{"formula": "Ta self-diffusion along the Σ7 (321)[-111] symmetric tilt grain boundary in bcc Ta", "xc": "r²SCAN", "remark": "this method missed its lab check; metastable, as the host can rebuild around the defect", "energy barrier for migration of tantalum self-interstitials parallel to [1̄11] [eV]": 0.54}